DFT results

1. MoIrSi (Pnma): DFT (r2SCAN) electron velocity at the Fermi level 2.30 10⁵ m/s
2. hexagonal Lu₅Pt₃ (P6₃/mcm, no. 193): DFT (r2SCAN) electron velocity at the Fermi level 2.91 10⁵ m/s
3. trigonal Zr₈Ti₂Sb₇ (P3̄1m, no. 162): DFT (r2SCAN) electron velocity at the Fermi level 2.27 10⁵ m/s
4. Hf6CoAl2 (P-62m): DFT (r2SCAN) electron velocity at the Fermi level 3.06 10⁵ m/s
5. orthorhombic Y₅InGe₂ (Cmcm, no. 63): DFT (r2SCAN) electron velocity at the Fermi level 1.51 10⁵ m/s
6. MgAuSb (F-43m): DFT (r2SCAN) electron velocity at the Fermi level 6.43 10⁵ m/s
7. hexagonal HfMoSi (P6̄2m, no. 189): DFT (r2SCAN) electron velocity at the Fermi level 2.32 10⁵ m/s
8. rhombohedral Th₆Pd₅Au₃ (R3, no. 146): DFT (r2SCAN) electron velocity at the Fermi level 2.10 10⁵ m/s
9. orthorhombic K₂Au₃In (Pmma, no. 51): DFT (r2SCAN) electron velocity at the Fermi level 6.88 10⁵ m/s
10. monoclinic Y₃Pa₂Ir₂ (C2, no. 5): DFT (r2SCAN) electron velocity at the Fermi level 1.19 10⁵ m/s
11. Ta2V3Ga (R-3m): DFT (r2SCAN) electron velocity at the Fermi level 2.90 10⁵ m/s
12. PaRuSn (F-43m): DFT (r2SCAN) electron velocity at the Fermi level 2.11 10⁵ m/s
13. orthorhombic NbIrSi (Pnma, no. 62): DFT (r2SCAN) electron velocity at the Fermi level 3.22 10⁵ m/s
14. rhombohedral La₃ThPt₃ (R3̄c, no. 167): DFT (r2SCAN) electron velocity at the Fermi level 2.33 10⁵ m/s
15. Ca2LaPd (Pnma): DFT (r2SCAN) electron velocity at the Fermi level 1.95 10⁵ m/s
16. trigonal Zr₁₃Rh₇ (P3m1, no. 156): DFT (r2SCAN) electron velocity at the Fermi level 1.25 10⁵ m/s